DFT results

[r2SCAN+rVV10] ordered LaTe0.75S0.25 [R-3m]: V/N = 31.5 Å³ per atom